HSE gives In on Hf's site next to interstitial H in monoclinic HfO2 [P21/c] (charge +1, spin 1/2, about C1 symmetry, nucleus: Hf with 7 O at 2.07 to 2.20 Å, 2.07 Å from the atom with the most spin) (remark: the isotropic part lacks core polarization) a hafnium-177 hyperfine interaction tensor eigenvalue closest to zero of -21.0 MHz, an intermediate-magnitude principal value of the ¹⁷⁷Hf hyperfine tensor of -22.9 MHz and a hafnium-177 hyperfine interaction tensor eigenvalue farthest from zero of -23.5 MHz.